Simulation summary

Calculations on MgPtGe (space group P6̄2m) with r²SCAN yield a ρ of 9.64 g/cm³, a signed distance to the hull of all other phases (positive above) of -6 meV atom⁻¹, a cohesive energy per atom of 4.40 eV atom⁻¹ and an electronic DOS g(E_F) of 0.34 per eV per atom.